DFT results

PBEsol run on W2MoS6, neutral S vacancy (next to 2 Mo and 1 W) in a sheet, 27-atom cell finished: CBM depth below vacuum = 4.69 eV
PBE run on Al2AsP in P-4m2, Cd substituting for Al, 1 in 16 finished: cell length a = 3.988 Å, c-axis length = 5.642 Å, average of the 4 shortest interatomic distances from the doping site = 2.587 Å, relative change in volume per atom = 1.287 %